Compound; Space group; Functional; Remark; ΔH_mix relative to AuCuIn2Sn4 (P2/m) and PdCuIn2Sn4 (P2/m) [meV atom⁻¹]
PdAuCu2In4Sn8; C2/m; MS-B86bl; doubtful: it includes the strain energy of another functional's geometry; -0.243